Simulation summary

According to HSE06 on r2SCAN geometries, an O atom (bonded to 1 In, 1 Ga and 2 Zn; 2.73 Å from the defect) at an O vacancy (charge +2; the missing O was bonded to 2 In and 1 Ga; nearest metals In at 2.0 Å, Ga at 2.1 Å, Ga at 2.5 Å, In at 2.7 Å and Ga at 3.3 Å) in amorphous InGaZnO4 (cooled at 3 K/ps) (remark: such values missed their lab check; a learned potential made the glass) has a quadrupole coupling C_Q of ¹⁷O of 3.92 MHz. According to r2SCAN+rVV10, the etch step (*Ge)2(*GeI)GeI + H2O(g) → (*Ge)2GeI(OH) + *GeHI (H2O breaking the Ge-Ge dimer bond) on Ge(100)-(2×1):I with one I on each dimer atom (1.28 nm² cell) has a length of the new Ge-O bond in the product of 1.80 Å and a length of the new Ge-H bond in the product of 1.55 Å.